crystal	space group	case	functional	remark	top optical phonon [cm-1]
Ti3VC2N2	R-3m, rhombohedral	-	PET-OMat-S (machine-learned potential)	without LO-TO splitting	700
ordered Sr0.5Ca0.5Br	R-3m, rhombohedral	+1.5% [1-100] uniaxial strain	BLYP	without LO-TO splitting	169
PdNi2Al	P4/mmm, tetragonal	-	r²SCAN	without LO-TO splitting	307
Cs2LiAg3F6	C2, monoclinic	-	r²SCAN	without LO-TO splitting	427
AgScGeS4	I-4	on the lattice of AgAlGeS4	PBEsol	without LO-TO splitting	390
epsilon-Au3In	-	-3% strain along [001], no Poisson relaxation	r²SCAN	without LO-TO splitting	162
NiCu8	I4/mmm	-	GFN1-xTB (tight binding)	without LO-TO splitting	144
AlSnTe3	P-31m, trigonal	-2% biaxial strain parallel to (0001)	rVV10	without LO-TO splitting	264
BaSrW2O8	I-4m2	-	PBEsol	without LO-TO splitting	954
LaSi2TaO8	I-4m2, tetragonal	-	PBEsol	without LO-TO splitting	1029
SrSbAs	P3m1, trigonal	-	SevenNet-l3i5 (machine-learned potential)	doubtful; without LO-TO splitting	85
RbCdSbBr3Cl3	P1	-	PET-OMAD-S (machine-learned potential)	without LO-TO splitting	223